Calculations on Zr2ON2 (space group P1, #1) with r2SCAN + SOC yield a r2SCAN gap with SOC of 2.11 eV.
With r2SCAN + SOC, we obtain for SnGe(PO4)2 (space group C2/m, #12) a r2SCAN gap with SOC of 4.38 eV.